Q: What does DD-PBE0 on HSE06 geometries give for a vacancy of Si next to interstitial H in diamond cubic Si in Fd-3m (charge -1, spin 1, about C3v symmetry, nucleus: Si with 3 Si at 2.34 to 2.37 Å, with the most spin, mean of 3 alike) (remark: the ground state is unsure; the isotropic part lacks core polarization)?
A: The ²⁹Si a_iso is -207 MHz and the silicon-29 dipolar hyperfine coupling constant (A∥ − A_iso)/2 is -17.2 MHz.